First-principles data

We ran r2SCAN meta-GGA on Mg2VPd9 [P4/mmm] and found that its Pd–Pd nearest-neighbor distance is 2.71 Å, its nearest-neighbour V–Pd distance is 2.71 Å and its nearest-neighbour Mg–Pd distance is 2.76 Å.

We ran r2SCAN+rVV10 on K2MnGeSe4 [I-42m] and found that its nearest-neighbour Ge–Se distance is 2.38 Å, its nearest-neighbour Mn–Se distance is 2.58 Å and its K–K nearest-neighbor distance is 3.31 Å.

Experimentally, Ca2Si (Pnma) has a band gap of 0.9 eV (298 K, from conductivity slope or optical absorption edge, not stated which). When cubic Ca2Si is calculated with HSE06 hybrid DFT, the calculated electronic band gap is 1.02 eV.

When Ta2W2Ru [I4/mmm] is calculated with r2SCAN meta-GGA, the average Ta Bader charge is 0.98 e, the average W Bader charge is -0.36 e and the average Ru Bader charge is -1.25 e.

When CuTiTeO6 [C2/c] is calculated with r2SCAN meta-GGA, the electron band mass is 4.10 m_0.

When Hf2Ga5 [P4/mbm] is calculated with r2SCAN meta-GGA, the calculated band gap with SOC is 0.00 eV.

We ran r2SCAN meta-GGA on Ni2FeSi [P4/mmm] and found that its nearest-neighbour Fe–Si distance is 2.48 Å and its Ni–Ni nearest-neighbor distance is 2.48 Å.

We ran r2SCAN meta-GGA on La2Y3Co [P-1] and found that its largest sphere-integrated spin magnetisation is 0.93 Bohr magnetons.